According to HSE06, Pb<sub>Ge</sub> in α-GeSe [#62] has a Pb–Se nearest-neighbour bond length for charge 0 of 2.83 Å and a displacement of Pb from the lattice site in charge state 0 of 0.30 Å.

According to r²SCAN+rVV10 + transition-state theory with a kT/h prefactor, an O vacancy near the interface of amorphous HfO<sub>2</sub> on monolayer WS<sub>2</sub> (6.1 Å into the amorphous HfO2 from interface 1, total charge 0, reaction: the O vacancy + H2 → 2 H on its cations) (remark: one path at one site in one model; the H2 is bound to the site; not checked against measurements) has a log10 of the reverse-reaction rate per second with zero-point vibrational energy correction, 125 °C of -6.3 and a log10 of the reverse-reaction rate per second with zero-point vibrational energy correction, 400 °C of 1.8.